Calculated properties

| Crystal | Symmetry | Case | Method | Remark | Result | measured |
|---|---|---|---|---|---|---|
| In₆PAs₅ | P3m1 | neutral arsenic vacancy (site 4 of 5), 36-atom simulation cell | HSE06 | - | calculated widest DOS gap near the Fermi level E_F 0.256 eV; calculated energy gap between occupied and unoccupied states 0.000 eV; maximum site-projected spin moment 0.090 μ_B | - |
| TiSi₅C₆ | P3m1 | phosphorus incorporated on the silicon sublattice (site 1 of 5), 6.67% P doping | HSE06 | doubtful: the moment doesn't fit the electron count, so bands are partly filled on this k-mesh | calculated widest DOS gap near the Fermi level E_F 1.529 eV; calculated energy gap between occupied and unoccupied states 0.000 eV; total spin moment per cell 0.556 μ_B; maximum site-projected spin moment 0.117 μ_B | - |
| ZnIn2Se4 | I-4 | Hf substituting for In (site 1 of 2), under -1% of biaxial strain in the (001) plane, 10% Hf | HSE06 | - | calculated widest DOS gap near the Fermi level E_F 1.692 eV; calculated energy gap between occupied and unoccupied states 0.000 eV | undoped ZnIn2Se4 (defect chalcopyrite, I-4): band gap 1.82 eV (photoelectric) |
| LaB₂O₄Cl | P1̄ | - | HSE06@PBE | - | calculated widest DOS gap near the Fermi level E_F 7.402 eV; calculated energy gap between occupied and unoccupied states 7.402 eV | - |